1. free-standing (001) slab of polar orthorhombic (Pca21) HfO<sub>2</sub> with 2 cation layers, polarization along c, 1 OH⁻ adsorbed on the positive surface and 1 H⁺ on the negative surface per 26 Å² cell: r2SCAN+rVV10 (remark: not checked against measurements) average bond length d<sub>avg</sub> in cation layer 1 counted from the face on the positive side of the polarization 2.073 Å, average bond length d<sub>avg</sub> in cation layer 2 counted from the face on the positive side of the polarization 2.090 Å
2. reaction Ru(chd)* → Ru* + chd* on Ru(0001) precovered with 1.9 C6H6 per nm², 1.59 nm² cell, chd: 1,3-cyclohexadiene: rev-vdW-DF2 (remark: this method puts whole depositions too far uphill) energy of reaction with all species adsorbed separately 0.37 eV
3. non-crystalline Si<sub>3</sub>N<sub>4</sub> with 4.3 surface NH<sub>2</sub> and 4.3 surface NH per square nanometer, reaction N-H* + HfCl4 → N-HfCl3* + HCl at a full inhibitor layer of acetylacetone (enol) (bound by Hacac + NH2* → C5H7O2* + NH3; 3.4 per nm²), less one molecule per cell,, in-plane cell area 1.16 nm², pressure of the gas 10 Pa: transition-state theory on rev-vdW-DF2//r2SCAN+rVV10 (remark: not checked against measurements; from a constrained structure, not a true saddle; its edge-sharing tetrahedra may be unusually reactive; one patch of a glass that a learned potential made; the slab has a lower form; with estimated vibrations) Arrhenius activation energy E<sub>a</sub> with the adsorbed state as initial state, T = 250 °C 1.39 eV, log10 k<sub>fwd</sub> (k<sub>fwd</sub> in s⁻¹, adsorbed reactant) at 250 °C -0.3, log10 of the reaction probability at 250 °C -9.3
4. amorphous Ga-Zn oxide (Ga:Zn = 1:5), O atom (neighbours Zn at 1.96 Å (which has 4 O), Zn at 1.97 Å (4 O), Zn at 1.99 Å (3 O), Zn at 2.02 Å (5 O); 2.98 Å from the defect) at interstitial H (charge -1; as H on metal; nearest metals Zn at 1.7 Å, Zn at 1.8 Å, Zn at 2.6 Å, Zn at 3.3 Å and Zn at 3.3 Å): LAK ΔSCF on r2SCAN geometries (remark: not checked against measurements; a learned potential made the glass; usually not the lowest form at this charge; without the cell's charged background, about 0.2 eV higher per unit of positive charge) E<sub>B</sub>(O 1s) − ⟨E<sub>B</sub>(O 1s, defect-free film)⟩ -0.05 eV
5. wurtzite GaN containing 8.33 at.% boron relative to total cations, (0001)-oriented film at -3% biaxial strain, single Ga<sub>44</sub>B<sub>4</sub>N<sub>48</sub> special quasirandom structure: r2SCAN+rVV10 effective coordination number of gallium 4.0, mean interatomic distance from Ga to its bonded neighbors 1.910 Å, effective coordination number of boron 3.8, mean interatomic distance from B to its bonded neighbors 1.615 Å, effective coordination number of nitrogen 3.7, mean interatomic distance from N to its bonded neighbors 1.859 Å
6. low-density non-crystalline InGaZnO<sub>4</sub> (mass density 5.53 g/cm³), O atom (bonded to 2 In and 1 Zn; 3.96 Å from the defect) at interstitial H (charge -1; as H on metal; nearest metals Ga at 1.5 Å, Ga at 2.5 Å, Zn at 2.8 Å, Ga at 3.3 Å and Ga at 3.4 Å): r2SCAN (remark: such values missed their lab check; a learned potential made the glass; usually not the lowest form at this charge; includes a lasting rearrangement of the glass) ¹⁷O C_Q 5.11 MHz, η<sub>Q</sub> 0.29
7. diamond cubic Si (space group Fd-3m), In on Si's site next to a vacancy of Si, charge 0, spin 1/2, about C2h symmetry, nucleus: Si with 4 Si at 2.35 to 2.36 Å, 3.91 Å from the atom with the most spin, mean of 4 alike: PBEsol on HSE06 geometries (remark: sensitive to the k-mesh; the isotropic part lacks core polarization) A<sub>iso</sub>(²⁹Si) -6.31 MHz, axial component b of the ²⁹Si hyperfine tensor (A∥ = a + 2b) -2.51 MHz
8. C<sub>2</sub>H<sub>6</sub>/fluorinated β-Ga<sub>2</sub>O<sub>3</sub>(010) (F_t 2.9 nm⁻², F_br 8.7 nm⁻²), intact molecule, surface coverage 0.73 nm^-2: r2SCAN+rVV10 (remark: the surface is metastable, as it has a lower form) surface preparation energy (distortion to the adsorption geometry) 0.06 eV, adsorbate preparation energy 0.02 eV, adsorbate-surface interaction energy relative to the deformed fragments -0.50 eV, E<sub>ads</sub>,nl (nonlocal dispersion part of the adsorption energy) -0.23 eV